Calculated properties

When a bilayer of H-MoSTe (Te-Mo-S from the bottom) on MoSe2 in AbA CaC stacking (sites lettered from the bottom, anions in capitals, strained to a common lattice) is calculated with rev-vdW-DF2 (remark: not checked against measurements), the dipole potential step (upper vacuum relative to lower vacuum) is -1261.7 mV, the frequency of the shearing vibration between rigid layers is 18.2 cm⁻¹ and the rigid-layer breathing mode frequency is 29.1 cm⁻¹.